Formula	Case	Functional	Electron-phonon resistivity at 300 K [micro-ohm cm]	experiment
α-Ti	+1.5% equibiaxial strain in (10-10), other strain components zero	r²SCAN	49	unstrained Ti (α, hcp, P63/mmc): resistivity 42 μΩ cm (293 K)